First-principles data

- RuC3O3Br2 in C2/m: r2SCAN+rVV10 crystallographic density Dx 3.37 g cm⁻³, energy relative to competing phases 47 meV/atom, energy of cohesion 5.36 eV per atom
- Si2O(SO4)3 in P6_3/m: r2SCAN V/N 15.6 Å³ per atom
- Mg2Sn2SbP3 in C2: r2SCANh theoretical VBM–CBM gap 1.69 eV
- Gd5Mg2Ag10Cd3 in I4/mmm: r2SCAN magnetic moment per atom 1.93 μ_B/atom